Calculated properties

Q: What does hybrid DFT (HSE06) give for Ta4AlPb [I422]?
A: The formation enthalpy is 0.22 eV/atom.